DFT results

transition-state theory on optB88-vdW//r2SCAN+rVV10 (no better than guessing on published processes) predicts that the initial uptake of MoO2Cl2 after the inhibitor acetylacetone (enol) (100 Pa; a layer with a one-molecule gap in each cell wherever it stays) on clean Pt(111) surface versus an a-HfO2 surface with 6.7 OH groups per nm² (at 10 Pa precursor) (remark: r2SCAN+rVV10 missed its lab check on sticking probabilities; first steps on ideal surfaces, not a film's selectivity; one patch of a glass that a learned potential made; the limits are for a further step that takes 1 s or no time; this approach missed its lab check on selectivity; uptake on HfO2 is rough; uptake on Pt(111) may be too low) has a lower limit of log10 of the uptake-rate ratio Pt(111)/HfO2 at 250 °C of -2.6 and an upper end of the range of log10(rate on Pt(111) / rate on HfO2) for uptake at 250 °C of 0.0.